DFT results

a-InGaZnO4 obtained at a quenching rate of 3 K ps⁻¹, O atom (bonded to 1 In, 1 Ga and 2 Zn; 3.69 Å from the defect) at an O vacancy holding one H (charge +1; as H on metal; the missing O was bonded to 1 In, 1 Ga and 1 Zn; nearest metals In at 1.7 Å, Ga at 2.1 Å, Zn at 2.2 Å, Zn at 2.8 Å and Ga at 3.0 Å) by HSE06 on r²SCAN geometries (remark: such values missed their lab check; a learned potential made the glass; the sign means little, as η is near 1) -> nuclear quadrupole coupling constant C_Q of ¹⁷O 1.79 MHz
amorphous In-Ga-Zn-O (In:Ga:Zn = 4:2:3), O atom (bonded to 1 In, 1 Ga and 1 Zn; 3.49 Å from the defect) at interstitial H (charge -1; as H on metal; nearest metals In at 1.8 Å, Zn at 1.8 Å, Ga at 2.8 Å, In at 2.9 Å and Zn at 3.0 Å) by HSE06 on r²SCAN geometries (remark: such values missed their lab check; a learned potential made the glass; usually not the lowest form at this charge) -> nuclear quadrupole coupling constant C_Q of ¹⁷O 5.50 MHz
amorphous Ga-Zn oxide (Ga:Zn = 2:1), O atom (bonded to 2 Ga and 1 Zn; 3.17 Å from the defect) at an O vacancy (charge 0; the missing O was bonded to 2 Ga and 2 Zn; nearest metals Ga at 1.4 Å, Ga at 1.6 Å, Zn at 2.1 Å, Zn at 2.6 Å and Ga at 3.4 Å) by LAK on r²SCAN geometries (remark: such values missed their lab check; a learned potential made the glass) -> nuclear quadrupole coupling constant C_Q of ¹⁷O 4.81 MHz
amorphous In-Ga-Zn oxide (In:Ga:Zn = 5:1:6), O atom (bonded to 1 In and 3 Zn; 3.58 Å from the defect) at interstitial H (charge -1; as a hydroxyl; nearest metals Zn at 2.3 Å, Zn at 2.3 Å, Zn at 2.5 Å, In at 2.6 Å and Ga at 2.7 Å) by HSE06 on r²SCAN geometries (remark: such values missed their lab check; a learned potential made the glass; it may ionize in a larger cell; metals trap two of the electrons, and in HSE06 such forms are almost never as stable as charge +1; includes a lasting rearrangement of the glass) -> nuclear quadrupole coupling constant C_Q of ¹⁷O -2.61 MHz
amorphous In-Ga-Zn-O (In:Ga:Zn = 1:3:2), O atom (bonded to 1 In and 3 Zn; 3.01 Å from the defect) at an O vacancy holding two H (charge 0; as two H on metals; the missing O was bonded to 2 In, 1 Ga and 1 Zn; nearest metals In at 1.6 Å, Ga at 1.8 Å, Zn at 2.7 Å, In at 3.3 Å and Ga at 3.8 Å) by LAK on r²SCAN geometries (remark: such values missed their lab check; a learned potential made the glass; the structure isn't a minimum in HSE06; includes a lasting rearrangement of the glass) -> nuclear quadrupole coupling constant C_Q of ¹⁷O -3.05 MHz
non-crystalline In-Ga oxide of metal composition In:Ga = 3:1, O atom (bonded to 1 In and 2 Ga at 1.86 to 2.25 Å), defect-free, quenched sample 1 by r²SCAN with semicore states (remark: such values missed their lab check; a learned potential made the glass) -> nuclear quadrupole coupling constant C_Q of ¹⁷O -3.93 MHz